First-principles data

formula & space group & method & calculated smallest direct gap [eV] \\
\hline
rhombohedral Ag2SnCl6 & R-3, no. 148 & LDA (VWN) & 1.700 \\